DFT results

Calculations on gaseous YCl2(NiPr2) (name: dichloro(diisopropylamido)yttrium) with ωB97X-D3(BJ) yield a r(Y-Cl) (center to ligand) of 2.480 angstrom, an Y–N separation of 2.104 angstrom, a θ_Cl-Y-Cl of 127 degrees, a smallest chlorine–yttrium–nitrogen angle of 116 degrees and a maximum bond angle θ(Cl-Y-N) of 117 degrees.
Calculations on the CoH(tmeda)Cl + SiCl(CH3)3 product channel of the gas-phase Co(tmeda)Cl2 + SiH(CH3)3 reaction (tmeda: tetramethylethylenediamine) with PW6B95-D3(BJ)//ωB97X-D3(BJ) (remark: not checked against measurements) yield a heat of reaction ΔH at 298 K of 71.2 kJ/mol.
With r²SCAN+rVV10, we obtain for a free-standing (0001) film of 4 cation layers cut from hexagonal (P-3m1) La2O3 (2×2 slab supercell, top and bottom each binding 3 HCl per 53 Å² cell, (hkl) in the 3.9 × 3.9 × 6.1 Å setting) (remark: not checked against measurements; the film left that phase as it relaxed, and what it became depends on the search; the phase may yet survive in DFT) a mean bond length of OH bound to 4 cations (inside the film) of 2.65 Å, a mean Bader charge of OH bound to 4 cations (inside the film) of -0.78 e, a mean bond length of OH bound to 5 cations (inside the film) of 2.71 Å and a mean Bader charge of OH bound to 5 cations (inside the film) of -0.78 e.
Calculations on an O atom (bonded to C) of intact adsorbed CO on bare TiO2 anatase (101) surface (θ = 0.86 nm⁻²) with PBEsol ΔSCF on r²SCAN+rVV10 geometries (remark: not checked against measurements; less sure, as electrons probably drifted into a level that the hole pulls down) yield an O 1s binding energy shift relative to O bonded to C in gas-phase CO of -1.62 eV.